DFT results

silicon carbide (P63mc, hexagonal), PKA on the C sublattice, 4H polytype, on one of the polytype's inequivalent sites, bonded to 4 Si, 192-atom cell at 0 K, kicked along [-1 0.52 0.48 0.73], 45° from pointing at a bonded neighbour, on a line that passes 0.9 Å from the Si atom 4.3 Å ahead, one trajectory after a recoil of 27.1 eV by r2SCAN molecular dynamics -> potential energy increase ΔU with respect to the ideal lattice after 23.77 fs 17.95 eV, potential energy increase ΔU with respect to the ideal lattice after 35.57 fs 21.01 eV, potential energy increase ΔU with respect to the ideal lattice after 53.82 fs 22.30 eV, potential energy increase ΔU with respect to the ideal lattice after 81.29 fs 20.58 eV, potential energy increase ΔU with respect to the ideal lattice after 121.29 fs 19.94 eV, potential energy increase ΔU with respect to the ideal lattice after 182.94 fs 18.94 eV
hafnium oxide, PKA on the O sublattice, monoclinic baddeleyite structure, axes a < b < c, β = 99°, bonded to 4 Hf, 192-atom cell at 0 K, kicked about 3° off [100], 61° from pointing at a bonded neighbour, on a line that passes 1.1 Å from the O atom 2.8 Å ahead, one trajectory after a recoil of 42.8 eV by RPBE on r2SCAN geometries (remark: not checked against measurements) -> max. PE over trajectory frames (perfect lattice taken as zero) 29.03 eV
aluminum fluoride, PKA on the Al sublattice, α-AlF3 structure, bonded to 6 F, 176-atom cell at 0 K, kicked along [0.3 0.7 -1 0.59], 9° from pointing at a bonded neighbour, on a line that passes 0.3 Å from the F atom 1.8 Å ahead, one trajectory after a recoil of 67.5 eV by RPBE on r2SCAN geometries (remark: not checked against measurements) -> max. PE over trajectory frames (perfect lattice taken as zero) 45.80 eV
tungsten diselenide, PKA on the W sublattice, 2H polytype, bonded to 6 Se, 150-atom cell at 0 K, at r2SCAN+rVV10's lattice, kicked about 3° off [10-10], 65° from pointing at a bonded neighbour, on a line that passes 1.5 Å from the W atom 2.9 Å ahead, one trajectory after a recoil of 29.7 eV by r2SCAN molecular dynamics -> potential energy increase ΔU with respect to the ideal lattice after 9.12 fs 2.27 eV, potential energy increase ΔU with respect to the ideal lattice after 13.35 fs 4.19 eV, potential energy increase ΔU with respect to the ideal lattice after 20.03 fs 6.85 eV, potential energy increase ΔU with respect to the ideal lattice after 29.56 fs 9.76 eV, potential energy increase ΔU with respect to the ideal lattice after 44.22 fs 14.43 eV, potential energy increase ΔU with respect to the ideal lattice after 65.75 fs 14.89 eV